Computed values

At the HSE06 level, lithium tantalum oxide (LiTaO2) in No. 194 shows a calculated band gap of 2.72 eV. According to HISS+SOC, As5P3 in No. 156 (remark: doubtful) has a calculated band gap of 0.21 eV. At the HSE06 level, indium scandium aluminum nitride (InSc2Al2N5) in No. 44 shows a calculated band gap of 3.22 eV. According to LAK, AuPt2 intermetallic in No. 164 has a calculated band gap of 0.00 eV.